{"compound": "ZnTe", "space_group": "F-43m", "system": "As on Zn's site, charge +1", "method": "r2SCAN", "As–Te interatomic distance (4 closest Te neighbours) [Å]": 2.80, "spring constant along the As–Te axis for each of the 4 nearest Te atoms [eV/Å²]": 3.0}